## hydroxylated α-cristobalite SiO$_{2}$(101) (single silanols, 4.9 OH/nm²), C atom (bonded to 3 H and C; one of 3 alike) of intact adsorbed Al(OEt)3, coverage 0.61 per nm²
r2SCAN ΔSCF on r2SCAN+rVV10 geometries results
remark: not checked against measurements
core-level C 1s binding-energy shift (relative to C bonded to 3 H and C in gaseous Al(OEt)3): -0.42 eV
initial-state part of the C 1s shift (relative to C bonded to 3 H and C in gaseous Al(OEt)3): 0.21 eV
final-state (screening) part of the C 1s shift (relative to C bonded to 3 H and C in gaseous Al(OEt)3): -0.63 eV

## polar orthorhombic (Pca2_1) HfO$_{2}$, Ca on 3.12% of cation sites, compensating O vacancies on 1.56% of O sites, uncompensated O vacancies on 3.12% of O sites, stress-free, one quasi-random Hf31CaO61 cell, uniform polarization reversal through the tetragonal structure
r2SCAN+rVV10 results
remark: not checked against measurements
energy of the reversed state relative to the start, with the dopants left in place: 28.0 meV per formula unit
spontaneous polarization (half the charge switched along c): 48.8 μC/cm²

## the aqueous oxidation of the Ge-Si bond of GeH2(OH)-SiH3 (a cluster model of SiGe) by peracetic acid with HF, 3 further explicit waters, etchant at 1 mol/L, its parts already together, multistep oxidation
ωB97M-V/SMD//B3LYP-D4 results
remark: this method missed its lab check; the change with temperature is unreliable; ωB97M-V's barriers for Ge and SiGe are far above those from measured etch rates
Gibbs energy barrier at 80 °C (largest rise from the reactants or any minimum reached first): 97.4 kJ/mol
log10 of the Eyring rate per bond in s⁻¹ (80 °C, 1 mol/L of preassociated etchant): -1.5

## CuCl(110), ligand transfer Cl* + Hdmae → dmae* + HCl (dmae = 2-dimethylaminoethoxide), which hands dmae to a top Cu atom (originally bonded to 3 Cl), 1.60 nm² cell
RPBE//r2SCAN+rVV10 results
remark: not checked against measurements; the whole slab distorted, so it may not be the real surface
reaction energy (from the separated reactants to the adsorbed products, before desorption): 1.91 eV
reaction energy (from the separated reactants to the separated products, in the surface's lowest form found): 1.11 eV

## interstitial Si near the interface of SiO2 on Si3N4, 2.3 Å into the amorphous Si3N4 from interface 1, bonded to 2 N at charge +2, bonded to 1 N + 3 Si at charge -2
HSE06 hybrid DFT results
remark: one site in one model; its rebonding leaves an atom further out short of a bond; this method missed its lab check
isotropic Si-29 hyperfine coupling of the atom with the most spin (charge state +1): -403.5 MHz

## alpha-Al$_{2}$O$_{3}$, La incorporated on the Al sublattice paired with Zr incorporated on the Al sublattice, charge -1, spin 1, about C1 symmetry, nucleus: Zr with 6 O at 2.08 to 2.24 Å, part of the defect and with the most spin
DD-PBE0 on HSE06 geometries results
remark: not checked against measurements
quadrupole coupling eQVzz/h of ⁹¹Zr: -37.3 MHz

## AlH(CH$_{3}$) on aluminum-terminated RuAl(100) with a pre-existing acetylacetonate (acac) coverage of 2.5 per nm², 1.61 nm² cell, acac: acetylacetonate
optB88-vdW//rev-vdW-DF2 results
remark: the same calculation in rev-vdW-DF2 missed its lab check on clean surfaces
formation energy (against Al(s) and CH4(g)): -0.93 eV

## amorphous oxide of In and Ga in the atomic ratio 1:5, Ga atom (bonded to 4 O; 2.23 Å from the defect) at an O vacancy with two H 4.2 and 7.2 Å away (charge +2; as one H on metal and a hydroxyl; the missing O was bonded to 3 Ga; the metals nearest to the vacant site are Ga at 1.9 Å, Ga at 2.2 Å, Ga at 2.3 Å, Ga at 3.0 Å and Ga at 3.0 Å)
r2SCAN meta-GGA results
remark: not checked against measurements; a learned potential made the glass; without the cell's charged background, about 0.2 eV higher per unit of positive charge; with the core hole its sign may differ
initial-state Ga 1s binding-energy shift (relative to its element's mean in the defect-free film): 0.38 eV
initial-state Ga 1s binding-energy shift (relative to the same atom without the defect): 0.00 eV

## bare (100) face of diamond, reconstructed 2×1 with symmetric dimers, surface C atom (bonded to 3 C, and to Cl of the adsorbate; 0.1 Å above the adsorbate-free surface's top heavy atom) beside reacted SiCl4 (split into Cl3Si (on C) and Cl (on C)), coverage 0.99 per nm²
r2SCAN on r2SCAN+rVV10 geometries results
remark: other products may be lower
Bader charge of C (ground state): 0.14 e
Bader charge of C (with the core hole, counting its charge): -0.73 e

## β-Si$_{3}$N$_{4}$ in #176, Rh at an interstitial site, charge -2, spin 1/2, about C3h symmetry, nucleus: Si with 4 N at 1.73 to 1.75 Å, 3.08 Å from the atom with the most spin, mean of 6 alike
PBEsol on HSE06 geometries results
remark: this charge is never the stable one
net spin on the atom (in its Voronoi cell): 0.004 electrons

## elementary step Nb(CH$_{3}$)$_{3}$Cl$_{2}$* → Nb(CH$_{3}$)$_{3}$Cl* + Cl* on NbSi$_{2}$(10-12) (Si termination) with CH$_{3}$ pre-adsorbed at 6.5 per nm², 1.53 nm² cell
RPBE//rev-vdW-DF2 results
remark: the barrier may be far too high, as the path may not begin at the reactant's lowest pose; the surface itself rearranges; the layer rearranges into a higher form than its reference, and a lower one may exist; may include a further rebuilding of the surface; no saddle was found on the path; it binds differently on the clean surface
energy of the proposed path's top less that on the clean surface, both relative to the gas: 3.60 eV

## w-AlN, Ti incorporated on the Al sublattice paired with Y incorporated on the Al sublattice, in its lowest form at each charge
HSE06 hybrid DFT results
remark: not checked against measurements
transition level above valence band (0/-1): 4.85 eV
pressure coefficient of the transition level's height above the valence band (0/-1): 12 meV/GPa
pressure coefficient of the transition level's depth below the conduction band (0/-1): 31 meV/GPa

## CoAl in #221, Ar at an interstitial site, most stable site, Ar next to 2 Co and 4 Al
r2SCAN meta-GGA results
remark: run without spin, though r2SCAN would give the crystal moments
vibrational energy ħω of Ar in the fixed host (lowest of three modes): 40 meV
vibrational energy ħω of Ar in the fixed host (middle of three modes): 41 meV
vibrational energy ħω of Ar in the fixed host (highest of three modes): 54 meV

## polar orthorhombic (Pca21) HfO2 with Ca on 3.12% of the cation sites and Ta on 6.25% of the cation sites, stress-free, one quasi-random Hf29Ta2CaO64 cell
r2SCAN meta-GGA results
remark: not checked against measurements
mean optical permittivity: 4.74

## O_i defect in amorphous In-Ga-Zn oxide, cation ratio In:Ga:Zn = 1:3:6, mean over sites
HSE06 (relaxed in HSE06) + transition-state theory with r2SCAN prefactors results
remark: a learned potential made the glass; not checked against measurements; it may sooner change its charge at most sites; a lower hop is often missed
log10 of the lowest-barrier hop's rate per second (charge 0, the O-O bond passes to another pair of O, at 100 °C): -6.2
log10 of the lowest-barrier hop's rate per second (charge 0, the O-O bond passes to another pair of O, at 250 °C): -0.7
log10 of the lowest-barrier hop's rate per second (charge 0, the O-O bond passes to another pair of O, at 400 °C): 2.3

## bare Ni(111), ordered monolayer of the phosphonic acid C6H7O3P (R-PO(OH)2 → RPO3* + H2, R = phenyl), 4.81 molecules per nm², 2 per cell
rev-vdW-DF2 results
mean number of bonds to the surface: 4 per molecule
mean bond length from the molecule's O to the surface's Ni: 1.99 Å